PBEsol+DMFT run on LiNbFePb in F-43m finished: max. long-lived d moment (PM state) = 0.063 Bohr magnetons, maximum equal-time d-shell moment = 1.759 Bohr magnetons
PBEsol+DMFT run on HfMn2AsP in Pmmn, 2 + 2 superlattice finished: max. long-lived d moment (PM state) = 0.419 Bohr magnetons, maximum equal-time d-shell moment = 1.909 Bohr magnetons, m*/m_band = 1.403
PBEsol+DMFT run on NaCuMnTe2 in P3m1 finished: max. long-lived d moment (PM state) = 4.781 Bohr magnetons, maximum equal-time d-shell moment = 4.804 Bohr magnetons
PBEsol+DMFT run on Lu2NiIrAl4 in Amm2, 1 + 1 superlattice finished: max. long-lived d moment (PM state) = 0.024 Bohr magnetons, maximum equal-time d-shell moment = 0.980 Bohr magnetons, m*/m_band = 1.024